At the r²SCAN level, fluorine incorporated in place of oxygen in an amorphous Ga-Zn-O network (Ga-to-Zn ratio of 1 to 1) (remark: a learned potential made the glass; not checked against measurements) shows an O vacancy filling energy standard deviation across sites (½F2 as the source, initial charge 0, final charge +1, Fermi energy at the CBM) of 0.36 eV and an O vacancy filling energy standard deviation across sites (½F2 as the source, initial charge +2, final charge +1, Fermi energy at the CBM) of 0.48 eV. According to HSE06, fluorine incorporated in place of oxygen in an amorphous In-Zn-O network (In-to-Zn ratio of 1 to 2) (remark: a learned potential made the glass; not checked against measurements) has an O vacancy filling energy standard deviation across sites (½F2 as the source, initial charge +2, final charge +1, Fermi energy at the CBM) of 0.81 eV. At the HISS level, F on O's site in amorphous In-Zn oxide (In:Zn = 1:1) (remark: a learned potential made the glass; not checked against measurements) shows an O vacancy filling energy standard deviation across sites (½F2 as the source, initial charge +2, final charge +1, Fermi energy at the CBM) of 0.46 eV. At the HSE06 level, a single Cl-for-O substitution in an amorphous oxide with cation composition In:Ga:Zn = 4:2:3 (remark: a learned potential made the glass; not checked against measurements) shows an O vacancy filling energy standard deviation across sites (½Cl2 as the source, initial charge +2, final charge +1, Fermi energy at the CBM) of 0.51 eV.